Relaxed structures from a DFT study of the aqueous cleavage of the Ti-N bond of Ti(NH2)3-NHTi(NH2)3 (a cluster model of a nitrogen-rich nitride of Ti) by H3PO4; 3 further explicit waters

They can include metastable forms and fragments. Learned potentials proposed many of the starting structures.

An intermediate (22 H, 7 N, 7 O, 1 P and 2 Ti atoms, singlet), relaxed in B3LYP-D4 in a continuum of water:
39
pbc="F F F"
N -0.357 -1.595 -3.599
Ti -0.488 -0.663 -1.547
N -0.676 1.127 -2.942
N 1.862 -0.271 -1.922
N -0.197 0.711 -0.058
Ti 0.029 0.304 2.255
N 1.318 -1.448 1.759
N -0.174 2.554 2.376
N 2.104 1.146 1.761
O -2.071 0.764 2.291
P -2.577 -0.699 2.23
O -3.432 -0.921 0.897
O -1.221 -1.432 2.09
O -3.456 -1.126 3.368
O 0.367 0.244 3.894
O 0.23 -2.278 -0.821
O -2.156 -0.865 -1.352
H 0.437 -1.282 -4.164
H -0.266 -2.61 -3.508
H -1.197 -1.427 -4.158
H 0.187 1.364 -3.439
H 2.353 -0.532 -1.064
H 2.267 -0.848 -2.663
H 0.555 1.356 -0.308
H 1.061 -2.196 2.402
H 1.059 -1.773 0.814
H 0.523 3.007 2.972
H -1.09 2.744 2.784
H 2.739 0.938 2.536
H 2.517 0.724 0.927
H 2.153 2.157 1.616
H -0.429 -2.914 -0.504
H 2.134 0.694 -2.126
H -1.393 0.987 -3.658
H -1.039 1.289 -0.013
H 2.335 -1.359 1.798
H -2.912 -0.871 0.026
H -0.949 1.965 -2.423
H -0.15 3.031 1.471

An intermediate (22 H, 7 N, 7 O, 1 P and 2 Ti atoms, singlet), relaxed in B3LYP-D4 in a continuum of water:
39
pbc="F F F"
N 1.697 -2.109 -0.26
Ti -0.656 -1.617 0.038
N -0.747 -2.48 -2.07
N -0.661 -3.831 0.447
N -0.141 0.182 -0.796
Ti 0.178 2.171 0.45
N -0.269 3.15 -1.535
N 1.637 1.025 1.703
N 2.141 2.104 -0.737
O -3.259 0.554 1.543
P -2.295 1.814 1.713
O -2.984 2.754 2.655
O -1.943 2.389 0.317
O -0.885 1.33 2.147
O 0.585 3.648 1.118
O -0.126 -1.332 1.84
O -2.333 -1.355 0.085
H 1.982 -2.604 -1.108
H 2.237 -1.241 -0.242
H -0.557 -0.52 2.182
H -1.521 -3.142 -2.168
H -0.518 -3.998 1.446
H -1.559 -4.258 0.207
H -0.912 0.469 -1.402
H -0.249 2.518 -2.339
H -1.217 3.524 -1.474
H 1.556 1.384 2.655
H 1.321 0.048 1.735
H 2.553 1.168 -0.777
H 2.826 2.701 -0.268
H 2.093 2.431 -1.704
H 2.039 -2.667 0.527
H 0.058 -4.367 -0.045
H -0.92 -1.736 -2.75
H 0.665 0.087 -1.416
H 0.352 3.932 -1.755
H -2.893 -0.194 0.953
H 0.095 -2.969 -2.383
H 2.63 1.031 1.468

An intermediate (22 H, 7 N, 7 O, 1 P and 2 Ti atoms, singlet), relaxed in B3LYP-D4 in a continuum of water:
39
pbc="F F F"
N -2.688 -2.129 0.61
Ti -1.308 -0.386 1.144
N -2.949 -0.115 2.641
N -2.881 0.658 -0.372
N -0.271 -0.854 -0.653
Ti 1.758 -0.301 -0.931
N 1.36 -0.642 -3.121
N 3.516 0.7 -1.858
N 0.649 1.782 -1.395
O 3.962 0.909 2.482
P 2.501 0.664 2.217
O 1.522 1.635 2.854
O 2.178 -0.824 2.752
O 2.198 0.618 0.68
O 2.433 -1.811 -0.714
O -0.77 1.385 1.368
O -0.332 -1.286 2.186
H -2.535 -2.917 1.245
H -2.525 -2.487 -0.335
H 0.031 1.526 1.936
H -3.828 0.255 2.269
H -3.639 1.147 0.11
H -2.38 1.374 -0.904
H -0.825 -0.497 -1.435
H 0.597 -1.31 -3.262
H 2.174 -1.038 -3.597
H 3.28 1.541 -2.392
H 4.159 0.995 -1.119
H 1.269 2.591 -1.47
H 0.005 1.833 -2.187
H 0.091 1.914 -0.543
H -3.685 -1.904 0.66
H -3.329 0.049 -1.061
H -2.635 0.546 3.356
H -0.287 -1.872 -0.756
H 1.102 0.205 -3.634
H 1.213 -1.064 2.579
H -3.182 -0.982 3.133
H 4.05 0.093 -2.485

An intermediate (22 H, 7 N, 7 O, 1 P and 2 Ti atoms, singlet), relaxed in B3LYP-D4 in a continuum of water:
39
pbc="F F F"
N -1.109 -1.257 -3.592
Ti -0.595 -0.249 -1.662
N -0.235 1.438 -3.163
N 1.685 -0.676 -2.355
N 0.345 1.021 -0.239
Ti -0.01 0.805 1.842
N 0.441 0.452 3.992
N 1.575 -0.965 1.468
N 1.872 2.014 2.101
O -1.207 -0.677 1.945
P -2.616 -1.329 1.73
O -3.469 -0.224 0.919
O -2.434 -2.549 0.843
O -3.324 -1.547 3.039
O -1.01 2.127 2.03
O -0.357 -1.899 -0.826
O -2.186 0.199 -1.318
H -0.31 -1.521 -4.174
H -1.614 -2.123 -3.384
H -1.73 -0.697 -4.182
H 0.299 2.215 -2.766
H 2.226 0.131 -2.677
H 2.189 -1.059 -1.553
H 1.353 0.99 -0.412
H -0.338 -0.06 4.414
H 1.281 -0.109 4.155
H 2.515 -0.726 1.146
H 1.122 -1.493 0.713
H 2.048 2.611 1.289
H 1.81 2.644 2.906
H 2.714 1.45 2.235
H -1.104 -2.196 -0.246
H 1.757 -1.38 -3.094
H 0.27 1.145 -4.003
H 0.066 1.98 -0.456
H 0.552 1.313 4.533
H -3.036 -0.022 0.031
H -1.123 1.833 -3.481
H 1.689 -1.609 2.252

The products' complex (22 H, 7 N, 7 O, 1 P and 2 Ti atoms, singlet), relaxed in B3LYP-D4 in a continuum of water:
39
pbc="F F F"
N -0.103 2.278 1.69
Ti -1.024 2.298 -0.557
N -1.899 0.45 0.242
N -0.141 4.324 -0.637
N -2.638 3.38 0.618
Ti 0.386 -2.631 -0.291
N 1.374 -4.075 -1.645
N 0.839 -4.193 1.194
N 0.551 -1.308 -2.023
O 2.502 -1.917 0.156
P 1.961 -0.923 1.221
O 2.198 0.538 0.845
O 2.382 -1.256 2.637
O 0.378 -1.243 1.044
O -1.221 -3.021 -0.49
O 0.56 1.456 -1.065
O -1.885 2.39 -1.987
H 0.745 1.696 1.648
H -0.715 1.86 2.395
H -2.326 3.782 1.505
H -2.574 0.578 0.999
H 0.44 4.562 0.172
H 0.466 4.392 -1.459
H -3.429 2.77 0.841
H 1.099 -3.955 -2.624
H 1.177 -5.053 -1.414
H 0.45 -5.111 0.964
H 1.846 -4.315 1.333
H -0.154 -1.497 -2.74
H 0.442 -0.318 -1.739
H 1.464 -1.372 -2.479
H 0.178 3.187 2.063
H -0.835 5.07 -0.73
H -2.375 -0.086 -0.486
H -3.027 4.151 0.068
H 2.391 -3.963 -1.609
H 1.21 1.155 -0.371
H -1.142 -0.148 0.607
H 0.449 -3.931 2.104

The reactants' complex (22 H, 7 N, 7 O, 1 P and 2 Ti atoms, singlet), relaxed in B3LYP-D4 in a continuum of water:
39
pbc="F F F"
N 2.245 -1.512 2.512
Ti 0.225 -1.547 1.677
N 1.336 -2.211 -0.052
N 0.024 0.372 2.582
N -1.327 -1.032 0.37
Ti -1.34 0.715 -0.875
N -1.718 -0.946 -2.641
N -3.629 0.486 -0.874
N -1.923 2.193 -2.451
O 2.497 1.685 2.036
P 3.07 1.438 0.649
O 3.306 -0.04 0.337
O 4.561 2.147 0.742
O 2.32 2.156 -0.472
O -1.311 1.824 0.385
O 0.394 0.639 -1.526
O -0.419 -2.753 2.576
H 2.297 -1.104 3.449
H 2.842 -0.949 1.875
H 1.107 1.212 -1.127
H 1.841 -3.091 0.081
H 2.645 -2.452 2.576
H 0.93 0.881 2.475
H -2.139 -0.954 0.992
H -1.782 -0.534 -3.575
H -0.904 -1.566 -2.663
H -4.038 0.426 -1.809
H -3.945 -0.347 -0.371
H -2.729 2.768 -2.193
H -2.134 1.782 -3.363
H -1.144 2.84 -2.599
H 5.051 2.069 -0.091
H -0.666 0.934 2.058
H 2.042 -1.468 -0.205
H -1.524 -1.865 -0.195
H -2.537 -1.549 -2.538
H -0.233 0.373 3.572
H 0.783 -2.304 -0.908
H -4.072 1.284 -0.413

The reactants' complex (22 H, 7 N, 7 O, 1 P and 2 Ti atoms, singlet), relaxed in B3LYP-D4 in a continuum of water:
39
pbc="F F F"
N 1.836 -1.674 2.788
Ti -0.027 -1.588 1.639
N 1.237 -2.266 0.048
N -0.186 0.339 2.567
N -1.41 -0.93 0.208
Ti -1.237 0.856 -0.962
N -1.492 -0.718 -2.819
N -3.521 0.716 -1.188
N -1.616 2.416 -2.52
O 2.693 0.98 2.286
P 3.182 1.028 0.843
O 3.327 -0.346 0.199
O 4.708 1.644 1.003
O 2.408 2.012 -0.032
O -1.284 1.909 0.348
O 0.546 0.735 -1.447
O -0.841 -2.781 2.407
H 1.63 -1.764 3.787
H 2.365 -0.79 2.658
H 1.238 1.226 -0.922
H 1.655 -3.187 0.211
H 2.448 -2.457 2.546
H 0.77 0.741 2.588
H -2.273 -0.83 0.756
H -1.396 -0.269 -3.733
H -0.729 -1.396 -2.758
H -3.982 1.506 -0.728
H -3.84 0.72 -2.16
H -0.799 3.029 -2.579
H -2.414 3.02 -2.307
H -1.77 2.049 -3.463
H 5.152 1.737 0.145
H -0.747 0.971 1.971
H 2.017 -1.571 -0.006
H -1.594 -1.734 -0.402
H -2.358 -1.26 -2.856
H -0.563 0.358 3.517
H 0.781 -2.302 -0.867
H -3.912 -0.129 -0.765

The reactants' complex (22 H, 7 N, 7 O, 1 P and 2 Ti atoms, singlet), relaxed in B3LYP-D4 in a continuum of water:
39
pbc="F F F"
N -0.367 -1.902 -3.426
Ti 0.125 -0.71 -1.618
N -1.997 -0.028 -1.842
N 0.44 0.994 -3.29
N 0.3 0.919 -0.208
Ti 1.287 0.723 1.605
N 2.126 -1.252 1.199
N 1.267 -0.011 3.693
N -0.01 2.27 2.425
O -2.358 1.295 1.295
P -2.531 -0.159 1.75
O -3.281 -0.996 0.72
O -0.991 -0.788 1.797
O -3.029 -0.281 3.179
O 2.678 1.568 1.442
O 1.99 -0.991 -1.779
O -0.287 -1.917 -0.526
H -0.596 -1.359 -4.263
H 0.425 -2.501 -3.674
H -1.159 -2.528 -3.257
H -2.111 0.987 -1.897
H 1.096 1.715 -2.979
H 0.834 0.617 -4.156
H 0.672 1.731 -0.706
H 2.993 -1.418 1.715
H 1.494 -2.032 1.395
H 1.971 -0.729 3.884
H 0.354 -0.434 3.886
H 0.223 3.181 2.02
H -0.983 2.034 2.128
H -0.002 2.392 3.44
H -0.795 -1.302 0.966
H -0.414 1.488 -3.56
H -2.474 -0.412 -2.661
H -0.667 1.163 0.058
H 2.347 -1.294 0.193
H 2.544 -0.414 -2.325
H -2.526 -0.346 -1.012
H 1.412 0.726 4.388
